Calculated properties

ZnCo2Mn [#166] by DFT (r2SCAN) (remark: not the ground state; doubtful) -> ρ_calc 8.391 g cm⁻³, average nearest-neighbor distance 2.473 angstrom, a-axis lattice constant 4.037 angstrom, c 10.02 angstrom, avg. NN distance at the Co site (8 neighbors) 2.483 angstrom
HfRuBr6 [P-31m] by r²SCAN+rVV10 -> ρ_calc 5.543 g cm⁻³, average nearest-neighbor distance 2.554 angstrom, c 6.048 angstrom, avg. NN distance at the Br site (2 neighbors) 2.577 angstrom
ReV2S3Se3 [#8] by r²SCAN+D3(BJ) -> ρ_calc 6.166 g cm⁻³, average nearest-neighbor distance 2.376 angstrom, a-axis lattice constant 12.70 angstrom, lattice constant b 3.196 angstrom, c 9.715 angstrom, cell angle beta (conventional cell) 122.0 degrees
Fe4Ni3 [I4/mmm] by DFT (PBEsol) -> ρ_calc 8.594 g cm⁻³, average nearest-neighbor distance 2.426 angstrom, a-axis lattice constant 2.918 angstrom, c 18.13 angstrom, avg. NN distance at the Ni site (8 neighbors) 2.437 angstrom
Cu3Rh2Mo3 [#155] by DFT (r2SCAN) -> ρ_calc 10.24 g cm⁻³, average nearest-neighbor distance 2.520 angstrom, a-axis lattice constant 7.184 angstrom, c 7.447 angstrom, avg. NN distance at the Rh site (12 neighbors) 2.717 angstrom
W2ZnLa2Sr2O12 [#148] by hybrid DFT (HSE06) -> ρ_calc 7.266 g cm⁻³, average nearest-neighbor distance 2.039 angstrom, a-axis lattice constant 5.643 angstrom, c 26.80 angstrom, avg. NN distance at the Sr site (6 neighbors) 2.575 angstrom
Fe3Si4 [#12], spins alternating (010) planes by DFT (r2SCAN) -> ρ_calc 5.108 g cm⁻³, average nearest-neighbor distance 2.341 angstrom
Zr2VCo2Cu [P21/m] by DFT (r2SCAN) -> ρ_calc 7.903 g cm⁻³, average nearest-neighbor distance 2.530 angstrom, a-axis lattice constant 4.830 angstrom, lattice constant b 5.086 angstrom, c 7.103 angstrom, cell angle beta (conventional cell) 92.63 degrees